hexagonal La3CuSnSe7 (P6_3) was studied in r2SCAN+rVV10 and r2SCAN, where its electron polaron coupling constant α equals 1.37, its electron polaron binding energy equals 30 meV, its polaron mass for electrons equals 0.91 m_e, its dimensionless Fröhlich hole–phonon coupling constant equals 1.69, its binding energy of the hole polaron equals 36 meV and its polaron-renormalized hole effective mass equals 1.3 m_e. Within DFT (r2SCAN), Tm2Si2O7 (C2/m) is found to have an electron polaron coupling constant α of 2.13, an electron polaron binding energy of 156 meV, a polaron mass for electrons of 0.75 m_e and an average energy of the polar longitudinal-optic modes of 71 meV. orthorhombic RuSbAs (Pmn2_1) was studied in DFT (r2SCAN), where its electron polaron coupling constant α equals 0.332, its electron polaron binding energy equals 10 meV, its polaron mass for electrons equals 0.79 m_e and its average energy of the polar longitudinal-optic modes equals 31 meV. zircon-type yttrium phosphate was studied in DFT (r2SCAN), where its electron polaron coupling constant α equals 3.75, its electron polaron binding energy equals 283 meV, its polaron mass for electrons equals 3.9 m_e, its dimensionless Fröhlich hole–phonon coupling constant equals 5.40, its binding energy of the hole polaron equals 424 meV and its average energy of the polar longitudinal-optic modes equals 71 meV. Within r2SCAN+rVV10 and r2SCAN, NaSnP (P63mc) is found to have an electron polaron coupling constant α of 0.465, an electron polaron binding energy of 13 meV, a polaron mass for electrons of 0.33 m_e, a dimensionless Fröhlich hole–phonon coupling constant of 0.740, a binding energy of the hole polaron of 22 meV and a polaron-renormalized hole effective mass of 0.65 m_e. Within r2SCAN+rVV10 and r2SCAN, CuPt-ordered In2AsP is found to have an electron polaron coupling constant α of 0.075, an electron polaron binding energy of 2.7 meV, a polaron mass for electrons of 0.043 m_e, a dimensionless Fröhlich hole–phonon coupling constant of 0.217, a binding energy of the hole polaron of 7.7 meV and a polaron-renormalized hole effective mass of 0.36 m_e. orthorhombic Cs2CdP2O7 (Pnma) was studied in DFT (r2SCAN), where its electron polaron coupling constant α equals 4.17, its electron polaron binding energy equals 141 meV, its polaron mass for electrons equals 1.4 m_e and its average energy of the polar longitudinal-optic modes equals 32 meV. Within DFT (r2SCAN), orthorhombic SrLaGa3O7 (Cmm2) is found to have an electron polaron coupling constant α of 2.19, an electron polaron binding energy of 120 meV, a polaron mass for electrons of 0.61 m_e, a dimensionless Fröhlich hole–phonon coupling constant of 5.00, a binding energy of the hole polaron of 285 meV and an average energy of the polar longitudinal-optic modes of 53 meV. Within DFT (r2SCAN), Sr(NO3)2 (Fdd2) is found to have an electron polaron coupling constant α of 13.5, a dimensionless Fröhlich hole–phonon coupling constant of 18.6 and an average energy of the polar longitudinal-optic modes of 28 meV. hexagonal BaZn(CO3)F2 (P6_3/m) was studied in DFT (r2SCAN), where its electron polaron coupling constant α equals 3.60, its electron polaron binding energy equals 162 meV, its polaron mass for electrons equals 1.2 m_e and its average energy of the polar longitudinal-optic modes equals 43 meV. Within DFT (r2SCAN), monoclinic LaY3S6 (P2_1/m) is found to have an electron polaron coupling constant α of 1.62, an electron polaron binding energy of 65 meV, a polaron mass for electrons of 1.0 m_e, a dimensionless Fröhlich hole–phonon coupling constant of 1.60, a binding energy of the hole polaron of 64 meV and a polaron-renormalized hole effective mass of 0.94 m_e. Within r2SCAN+rVV10 and r2SCAN, rhombohedral ZrSe2 (zirconium diselenide) (R-3m) is found to have an electron polaron coupling constant α of 1.17, an electron polaron binding energy of 32 meV, a polaron mass for electrons of 0.55 m_e, a dimensionless Fröhlich hole–phonon coupling constant of 1.03, a binding energy of the hole polaron of 27 meV and a polaron-renormalized hole effective mass of 0.43 m_e. Within DFT (r2SCAN), Cu3Ta7O19 (P63/m) is found to have an electron polaron coupling constant α of 1.92, an electron polaron binding energy of 132 meV, a polaron mass for electrons of 1.1 m_e and an average energy of the polar longitudinal-optic modes of 67 meV. Within DFT (r2SCAN), LiCl (P63mc) is found to have an electron polaron coupling constant α of 2.21, an electron polaron binding energy of 124 meV, a polaron mass for electrons of 0.81 m_e, a dimensionless Fröhlich hole–phonon coupling constant of 4.52, a binding energy of the hole polaron of 265 meV and an average energy of the polar longitudinal-optic modes of 55 meV. Within DFT (r2SCAN), titanite-type CaGe2O5 (C2/c) is found to have an electron polaron coupling constant α of 1.66, an electron polaron binding energy of 119 meV, a polaron mass for electrons of 0.49 m_e, a dimensionless Fröhlich hole–phonon coupling constant of 4.96, a binding energy of the hole polaron of 379 meV and an average energy of the polar longitudinal-optic modes of 70 meV. cubic Be4TeO7 (F-43m) was studied in DFT (r2SCAN), where its electron polaron coupling constant α equals 1.17, its electron polaron binding energy equals 133 meV, its polaron mass for electrons equals 0.43 m_e, its dimensionless Fröhlich hole–phonon coupling constant equals 2.94, its binding energy of the hole polaron equals 342 meV and its polaron-renormalized hole effective mass equals 4.9 m_e.